First-principles data

crystal	symmetry	system	theory	remark	result	measured
trigonal GaIn7Se5S3	No. 156	-	DFT (PBEsol)	doubtful: it includes the strain energy of another functional's geometry	enthalpy of formation -0.49 eV per atom	-
tetragonal BiAlPt2Zr2	No. 122	-	PET-OMat-S+D3(BJ) (machine-learned potential)	-	volume per atom 21.0 A^3/atom	-
rhombohedral ZnCu2IrSc4	No. 166	(10-10) slab, 5.3-Å-thick slab	DFT (PBEsol)	-	surface energy σ 1.67 J/m^2	-
SrCaIn2Al2TeSe7	P1	-	r2SCAN meta-GGA	-	average electron effective mass 0.27 m0	-
monoclinic Cu2Au3	No. 12	(001) slab, 13.4-Å-thick slab	EAM (force field)	-	surface energy σ 1.71 J/m^2	Cu0.4Au0.6 (alloy): mean surface energy 0.91 J/m² (1123 K)
Heusler Co2MnSi	-	niobium-for-silicon substitution (NbSi), 1 out of 8	r2SCAN meta-GGA	-	DOS within ~0.4 eV of E_F 0.304 states/eV per atom; spin polarization ratio near the Fermi energy 84.43 %; total spin magnetic moment of the cell 41 μ_B; maximum spin magnetic moment on a single atom 3.267 μ_B	-
trigonal AlCuTi2	No. 156	neutral titanium vacancy (VTi) (site 2 of 4), supercell of 32 atoms	HISS	-	DOS within ~0.4 eV of E_F 0.611 states/eV per atom	-
triclinic scandium sesquitelluride (Sc2Te3)	No. 2	bismuth-for-tellurium substitution (BiTe) (4-fold site), 1 out of 18	HSE06 hybrid DFT	-	calculated largest E_g near the Fermi energy 0.533 eV; calculated energy gap between occupied and unoccupied states 0.000 eV	-
orthorhombic SnPd2Ca	No. 59	-	PET-MAD-S 1.6 (machine-learned potential)	-	volume per atom 21.5 A^3/atom	-
TiMoB4	P6/mmm	-	DFT (PBEsol)	-	DOS within ~0.4 eV of E_F 0.344 states/eV per atom	-
cubic PdFe4Hf	No. 216	neutral palladium-on-hafnium antisite (PdHf), supercell of 24 atoms	PBEsol+DMFT	-	largest lasting magnetic moment of any d shell in the paramagnetic regime 1.756 μ_B; maximum instantaneous local moment of a d shell 2.353 μ_B	-
tetragonal Ga2ZnPt2	No. 127	(100) slab, 6.9-Å-thick slab	r²SCAN+SOC	doubtful: it includes the strain energy of another functional's geometry	surface energy σ 1.50 J/m^2	-
MgPt4Ni4	I4/mmm	-	DFT (PBEsol)	-	volumetric mass density 14.69 g/cm^3; average nearest-neighbor distance 2.567 Å; lattice parameter along the a axis 7.998 Å; c-axis lattice parameter 3.674 Å; average bond length from Ni to its 12 closest atoms 2.630 Å	-
tetragonal RuCu3Ni2Pt2	No. 107	-	r²SCAN-L	-	net magnetic moment μ 0.20 μB/atom	-
ScVAu4	P4/mmm	(110) surface, 9.7 Å film	DFT (PBEsol)	-	net magnetic moment μ 0.31 μB/atom	-
rhombohedral SrLi4As2	No. 166	bismuth-for-arsenic substitution (BiAs), 1 out of 14	B3PW91	-	calculated largest E_g near the Fermi energy 1.929 eV; calculated energy gap between occupied and unoccupied states 1.929 eV	-
trigonal Pd3Mg2Sb	No. 164	(11-20) slab, 4.5-Å-thick slab	DFT (PBEsol)	doubtful	vacuum work function 4.10 eV	-
TaV2W3	P4/mmm	neutral C interstitial, 24-atom cell, from the pure elements	HSE06 hybrid DFT	doubtful: it includes the strain energy of another functional's geometry	E_form -0.82 eV	-
L21 AlRh2Mn	-	(110) slab, 4.2-Å-thick slab	MVS	-	DOS within ~0.2 eV of E_F 0.637 states/eV per atom; maximum spin magnetic moment on a single atom 4.107 μ_B	-
hexagonal Sn3Co2RuSc3	No. 189	(10-10) slab, 6.4-Å-thick slab	BEEF-vdW	-	DOS within ~0.2 eV of E_F 0.930 states/eV per atom; maximum spin magnetic moment on a single atom 0.002 μ_B	-
orthorhombic AuCaSrSi3	No. 69	arsenic-for-silicon substitution (AsSi) (site 1 of 2), 1 out of 12	r²SCAN+SOC	-	DOS within ~0.4 eV of E_F 0.226 states/eV per atom	-
orthorhombic Zn2AlIr6Nb3Ca3	No. 22	-	r²SCAN-L	-	DOS within ~0.4 eV of E_F 0.606 states/eV per atom	-
orthorhombic ordered InTe0.5S0.5	No. 31	-	DFT (PBEsol)	doubtful: the k-points may have missed a band edge, or a crossing of bands	average electron effective mass 0.24 m0	-
Re2SSe3	P-1	sheet, 2 layers	MS0	-	electron affinity (EA) 3.99 eV	-
hexagonal Sc2GeTe	No. 194	-	BEEF-vdW	-	DOS within ~0.4 eV of E_F 0.265 states/eV per atom	-
tetragonal AgNi4La2Sb3	No. 115	-	r²SCAN-L	-	DOS within ~0.4 eV of E_F 0.566 states/eV per atom	-
tetragonal rubidium tetracyanoborate (RbBC4N4)	No. 88	neutral carbon-on-boron antisite (CB), supercell of 40 atoms	DFT-LDA	-	calculated largest E_g near the Fermi energy 4.884 eV; calculated energy gap between occupied and unoccupied states 0.349 eV	-
orthorhombic Sn4Pd5Ag6Cu	No. 42	-	HSE06 hybrid DFT	-	calculated band gap 0.00 eV	-
MnGeS4	C2/m	-	PBEsol+DMFT	-	largest lasting magnetic moment of any d shell in the paramagnetic regime 2.973 μ_B; maximum instantaneous local moment of a d shell 3.234 μ_B	-
tetragonal Ga2CuPtY	No. 129	zirconium-for-yttrium substitution (ZrY), 1 out of 6	r2SCAN meta-GGA	-	lattice parameter along the a axis 4.099 Å; c-axis lattice parameter 10.43 Å; average of the 16 shortest interatomic distances from the doping site 3.210 Å; atomic volume change ΔΩ/Ω_0 -1.258 %	-
orthorhombic Cu2SiSeTe2	No. 36	(100) slab, 12.2-Å-thick slab	HSE06 hybrid DFT	-	calculated band gap 1.41 eV	-
rhombohedral Co3Fe	No. 166	(11-20) slab, 4.9-Å-thick slab	r2SCAN meta-GGA	-	surface energy σ 2.55 J/m^2	-